Formula & Symmetry & Case & Theory & Remark & Result \\
\hline
trigonal TaTi$_{3}$S$_{4}$Se$_{4}$ & P3m1 & - & GFN1-xTB (tight binding) & doubtful: it relaxed to a cell whose proportions differ from the given one's by over 8% & DOS near E$_{F}$ (about ±0.4 eV) 0.971 states/eV per atom \\
orthorhombic SrCu$_{2}$O$_{3}$ & Pmmn & -1.5% uniaxial strain along [001] & GGA-PBEsol & - & DOS near E$_{F}$ (about ±0.4 eV) 0.302 states/eV per atom; strain energy 0.945 meV/atom; σ$_{uniaxial}$ (tensile > 0) -1.515 GPa \\
tetragonal Ba$_{3}$W$_{2}$N$_{6}$ & I4/mmm & - & HSE & - & DOS near E$_{F}$ (about ±0.4 eV) 0.080 states/eV per atom \\
rhombohedral SrPd$_{3}$PtAg & R3m & - & GGA-PBEsol & - & DOS near E$_{F}$ (about ±0.4 eV) 0.604 states/eV per atom; shear modulus (VRH average) 46.93 GPa; isotropic Young's modulus in the Voigt–Reuss–Hill (VRH) scheme 125.7 GPa; highest Γ-point phonon frequency of the simulation cell 264.7 cm-1; mixing energy relative to SrPd$_{4}$Ag and SrPt$_{4}$Ag in the F$\bar{4}$3m structure -2.124 meV/atom; ν$_{VRH}$ 0.339 \\
In5GaN6 & P2/m & - & BLYP & - & DOS near E$_{F}$ (about ±0.4 eV) 0.166 states/eV per atom \\
monoclinic SnSi$_{4}$Ge$_{2}$C$_{3}$ & Cm & - & HSE & - & DOS near E$_{F}$ (about ±0.4 eV) 0.043 states/eV per atom; mixing energy relative to SnSi$_{4}$Ge$_{5}$ and SnSi$_{4}$C$_{5}$ in the Imm2 structure 321.6 meV/atom \\
monoclinic Y$_{4}$ZrTiZn$_{6}$ & C2/m & - & HSE & - & DOS near E$_{F}$ (about ±0.4 eV) 0.519 states/eV per atom; degree of spin polarisation around E$_{F}$ 0.06 %; highest spin moment of any atom 1.677 μB \\
cubic CoPt$_{3}$Si$_{8}$ & Pm$\bar{3}$m & - & DFT-LDA & - & DOS near E$_{F}$ (about ±0.4 eV) 0.191 states/eV per atom \\
HfWTiN3 & P-3m1 & on the lattice of HfZrTiN3 & r²SCAN+D3(BJ) & - & DOS near E$_{F}$ (about ±0.4 eV) 0.484 states/eV per atom \\
trigonal Sn$_{3}$BiSbSe$_{6}$ & P312 & - & r²SCAN-L & - & DOS near E$_{F}$ (about ±0.4 eV) 0.122 states/eV per atom \\
monoclinic Y$_{2}$InGaSe & Cm & - & MS1 & - & DOS near E$_{F}$ (about ±0.4 eV) 0.217 states/eV per atom \\
orthorhombic Hf$_{2}$Al & Amm2 & - & HISS & - & DOS near E$_{F}$ (about ±0.4 eV) 0.379 states/eV per atom \\
orthorhombic Cr$_{2}$AlB$_{2}$ & Cmmm & - & r²SCAN & - & DOS near E$_{F}$ (about ±0.4 eV) 0.567 states/eV per atom \\
B1 YS & - & - & HSE & - & DOS near E$_{F}$ (about ±0.4 eV) 0.345 states/eV per atom \\
orthorhombic Sc$_{4}$ZnCd$_{3}$Sn$_{4}$ & Imm2 & - & HSEsol & doubtful: it relaxed to a cell whose proportions differ from the given one's by over 8% & DOS near E$_{F}$ (about ±0.4 eV) 0.323 states/eV per atom; mixing energy relative to ScZnSn and ScCdSn in the P63/mmc structure 5.012 meV/atom \\
orthorhombic Zr$_{6}$Ta$_{3}$Ir$_{2}$Rh & Cmmm & +2.25% biaxial strain in the (100) plane, other dimensions held & HSE & - & DOS near E$_{F}$ (about ±0.4 eV) 0.660 states/eV per atom; strain energy 21.41 meV/atom; mean in-plane normal stress in the tension-positive convention 7.693 GPa \\
Co2Al2Si & C2/m & - & HSE & - & DOS near E$_{F}$ (about ±0.4 eV) 0.418 states/eV per atom \\
tetragonal MgCu$_{4}$P$_{2}$ & P4$_{2}$/mnm & -0.8% biaxial strain in the (001) plane & HSE & - & DOS near E$_{F}$ (about ±0.4 eV) 0.082 states/eV per atom; strain energy 0.885 meV/atom; mean in-plane normal stress in the tension-positive convention -1.382 GPa \\
orthorhombic VNbO$_{4}$ & Cmm2 & - & r²SCAN & doubtful: the run may have ended in a false, metastable or unconverged electronic or spin state & DOS near E$_{F}$ (about ±0.4 eV) 0.367 states/eV per atom; degree of spin polarisation around E$_{F}$ 95.70 % \\
CGe3Si8 & P3m1 & - & HSE & - & DOS near E$_{F}$ (about ±0.4 eV) 0.023 states/eV per atom \\
rhombohedral CuAl$_{2}$Ga$_{3}$O$_{8}$ & R3m & - & GGA-PBEsol & - & DOS near E$_{F}$ (about ±0.4 eV) 0.439 states/eV per atom; shear modulus (VRH average) 73.73 GPa; isotropic Young's modulus in the Voigt–Reuss–Hill (VRH) scheme 195.5 GPa; highest Γ-point phonon frequency of the simulation cell 711.3 cm-1; mixing energy relative to CuGa$_{5}$O$_{8}$ and CuAl$_{5}$O$_{8}$ in the F$\bar{4}$3m structure 33.55 meV/atom; ν$_{VRH}$ 0.326 \\
tetragonal TaNbCo$_{6}$Al$_{4}$ & I4/mmm & -2.25% biaxial strain in the (001) plane, other dimensions held & DFT-LDA & - & DOS near E$_{F}$ (about ±0.4 eV) 0.547 states/eV per atom \\
trigonal VCr$_{2}$Rh$_{9}$ & P$\bar{3}$m1 & - & r²SCAN & - & DOS near E$_{F}$ (about ±0.4 eV) 0.913 states/eV per atom; degree of spin polarisation around E$_{F}$ 23.62 %; highest spin moment of any atom 2.779 μB \\
tetragonal W$_{3}$ZrTi$_{2}$N$_{6}$ & P4/mmm & - & DFT-LDA & - & DOS near E$_{F}$ (about ±0.4 eV) 0.548 states/eV per atom \\
orthorhombic Ti$_{3}$Ni$_{3}$InGa$_{2}$ & Amm2 & - & r²SCAN & - & DOS near E$_{F}$ (about ±0.4 eV) 0.582 states/eV per atom; highest Γ-point phonon frequency of the simulation cell 279.5 cm-1; mixing energy relative to TiNiGa and TiNiIn in the P$\bar{6}$2m structure 3.657 meV/atom \\
trigonal Si$_{3}$C & P3m1 & at 3 GPa & GFN1-xTB (tight binding) & - & DOS near E$_{F}$ (about ±0.4 eV) 0.249 states/eV per atom \\
rhombohedral In$_{5}$Al$_{3}$N$_{4}$Sb$_{4}$ & R3m & - & r²SCAN & - & DOS near E$_{F}$ (about ±0.4 eV) 0.259 states/eV per atom \\
monoclinic Zr$_{3}$TiNb$_{2}$N$_{6}$ & C2/m & - & HSE & - & DOS near E$_{F}$ (about ±0.4 eV) 0.295 states/eV per atom; highest Γ-point phonon frequency of the simulation cell 596.4 cm-1; mixing energy relative to ZrNbN$_{2}$ and ZrTiN$_{2}$ in the P4/mmm structure -17.66 meV/atom \\
orthorhombic CdPbGeO$_{4}$ & Pmc2$_{1}$ & -0.8% biaxial strain in the (100) plane & LAK & - & DOS near E$_{F}$ (about ±0.4 eV) 0.100 states/eV per atom \\
orthorhombic Nb$_{8}$AsP$_{7}$ & Cmm2 & +1.6% biaxial strain in the (010) plane & HSE12s & - & DOS near E$_{F}$ (about ±0.4 eV) 0.149 states/eV per atom; strain energy 8.346 meV/atom; mean in-plane normal stress in the tension-positive convention 5.209 GPa \\
monoclinic FeIr$_{3}$Rh & Cm & - & DFT-LDA & not the ground state & DOS near E$_{F}$ (about ±0.4 eV) 1.161 states/eV per atom; degree of spin polarisation around E$_{F}$ 0.89 %; highest spin moment of any atom 2.290 μB \\
V2MoMn & P4/mmm & - & vdW-DF2 & - & DOS near E$_{F}$ (about ±0.4 eV) 0.768 states/eV per atom \\